DFT results

- restructured clean monoclinic ZrO<sub>2</sub>(001) slab, recoil ejection of O from the surface, T = 0 K, cell area A = 1.07 nm², E<sub>recoil</sub> = 10.22 eV, outward and ⊥ surface, outermost O bound to 2 substrate Zr atoms, single trajectory: r2SCAN molecular dynamics kinetic energy of the O along the normal (at 4.99 fs) 8.50 eV, kinetic energy of the O along the normal (at 10.82 fs) 5.32 eV, kinetic energy of the O along the normal (at 16.99 fs) 3.43 eV, kinetic energy of the O along the normal (at 26.04 fs) 2.27 eV, kinetic energy of the O along the normal (at 37.22 fs) 1.44 eV, kinetic energy of the O along the normal (at 50.97 fs) 0.96 eV